Formula & System & Theory & a_iso(¹¹B) [MHz] & b(¹¹B) (A∥ = a + 2b) [MHz] & e²qQ/h for ¹¹B [MHz] & Site spin magnetisation (Voronoi-cell integration) [electrons] \\
\hline
h-BN & boron vacancy, at the measured lattice, charge -2, spin 1/2, about Cs symmetry, nucleus: B with 3 N at 1.39 to 1.47 Å, 1.39 Å from the atom with the most spin, mean of 2 alike & DD-PBE0 on HSE06 geometries & -8.14 & 3.37 & 3.58 & -0.005 \\